Computed values

Pb_Co in L12 VCo3 (1 in 24) was studied in HSE06, where its electronic density of states near the Fermi level (within about 0.4 eV) equals 0.384 states/eV per atom. Within HSE06, a neutral Cu vacancy (next to 4 Cu, 4 Mg and 4 Pd) in Mg2Pd3Cu3 in Pmmm (32-atom cell) is found to have an electronic density of states near the Fermi level (within about 0.4 eV) of 0.201 states/eV per atom. Rh6BSn4 in P6_3/mmc was studied in r2SCAN-L, where its electronic density of states near the Fermi level (within about 0.4 eV) equals 0.284 states/eV per atom. Rh_Ir in Mg4IrZn in I4/m (1 in 10) was studied in HSE06, where its electronic density of states near the Fermi level (within about 0.4 eV) equals 0.369 states/eV per atom. FePd3Ni4 in I4/mmm was studied in HSE06, where its electronic density of states near the Fermi level (within about 0.4 eV) equals 0.332 states/eV per atom, its degree of spin polarisation around EF equals -37.15 % and its largest local magnetic moment (spin contribution) equals 3.529 μB. Hf substituting for Ti (site 1 of 2) in Ti2MoC3 in Pnma (1 in 16) was studied in r2SCAN, where its electronic density of states near the Fermi level (within about 0.4 eV) equals 0.316 states/eV per atom. Within r2SCAN, Hf2TaNb3N6 in P3m1 is found to have an electronic density of states near the Fermi level (within about 0.4 eV) of 0.250 states/eV per atom. Within TM, Bi substituting for Mn in tau-MnAl in P4/mmm (1 in 16) is found to have an electronic density of states near the Fermi level (within about 0.4 eV) of 0.551 states/eV per atom, a degree of spin polarisation around EF of -31.17 %, a total magnetization of the cell of 37.26 μB and a largest local magnetic moment (spin contribution) of 2.750 μB. Within PBEsol, Ti6Co5Ni3Zn2 in Pm is found to have an electronic density of states near the Fermi level (within about 0.4 eV) of 0.940 states/eV per atom, a degree of spin polarisation around EF of 2.16 %, a largest local magnetic moment (spin contribution) of 0.329 μB and an E_mix (ref. Ti3Co4Zn and Ti3Ni4Zn, both R-3m) of 10.01 meV/atom. Within HSE03, a neutral O interstitial in SrMgRh4 in F-43m (24-atom cell) is found to have an electronic density of states near the Fermi level (within about 0.4 eV) of 0.606 states/eV per atom. Hf2ZrTiSi8 in C222 was studied in PBEsol, where its electronic density of states near the Fermi level (within about 0.4 eV) equals 0.331 states/eV per atom. Ca4Ir4RuAu3 in P2/m was studied in PBEsol, where its electronic density of states near the Fermi level (within about 0.4 eV) equals 0.687 states/eV per atom, its G_Hill equals 57.04 GPa, its modulus of elasticity (Hill average) equals 151.0 GPa, its maximum zone-centre phonon frequency ω_max of the modelled cell equals 237.5 1/cm, its E_mix (ref. CaIrAu and CaIrRu, both Imma) equals -21.59 meV/atom and its ν_VRH equals 0.324.